Computed values

SrNiSn$_{3}$ (space group No. 107)
functional: HSE06
remark: doubtful: it includes the strain energy of another functional's geometry
formation energy: -0.5 eV/atom

CaAgTeI (space group R-3m)
functional: r²SCAN
remark: doubtful: it includes the strain energy of another functional's geometry
formation energy: -1.3 eV/atom

Sc$_{2}$MnCuSi$_{4}$ (space group No. 38)
functional: r²SCAN
remark: doubtful: it includes the strain energy of another functional's geometry
formation energy: -0.4 eV/atom

ZnAsP (space group No. 24)
functional: r²SCAN
formation energy: -0.2 eV/atom